anatase-phase TiO2 with 1 Mg substituted for Ti and 2 H inserted interstitially in a cell of 16 formula units, lowest arrangement found, stress-free, space group P1, the ideal anatase cell's axes a ≤ b
functional: r2SCAN+rVV10
remark: not checked against measurements; includes local shifts around the defects
mean Ti polar displacement along the a axis: 0.018 Å
mean Ti polar displacement along the b axis: 0.002 Å
mean Ti polar displacement along the c axis: 0.001 Å
ionic polarization P_ion (nominal charges): 2.3 μC cm⁻²